Simulation summary

In the lab, SiO2 (P41212) shows a static permittivity of 3.81 (cristobalite, ceramic, microwave frequency). We ran DFT (r2SCAN) on alpha-cristobalite SiO₂ and found that its static relative permittivity is 3.9. When cubic BaTiO₃ is calculated with DFT (r2SCAN), the lowest optical phonon frequency at Γ (imaginary shown as negative) is -227.2 1/cm. When WMoSe2Te2 [P-6m2] is calculated with DFT (LDA), the electron effective mass m* is 0.65 m_e. When AuBiSn2O6 [Pmm2] is calculated with PET-MAD-S 1.6 (machine-learned potential), the atomic volume is 13.5 Å³ per atom.